Simulation summary

formula	symmetry	case	theory	result
BaMg4Si3	P4/mmm	-	r2SCAN, with independent particles	film k at 365 nm 3.31; optical constant n of the film at a wavelength of 365 nm 3.01
Cs4HfO4	P21/c, #14	gap: own, wavelength: 532, thickness: 500	r2SCAN with independent particles and r2SCAN's gap	polarization anisotropy of the absorption onset 0.05 eV; α(532 nm) 0.00 per μm; photovoltaic efficiency limit for an absorber thickness of 500 nm 0.1 %; electronic contribution to the relative permittivity at the independent-particle level 3.27; Abbe number (νd) 26.8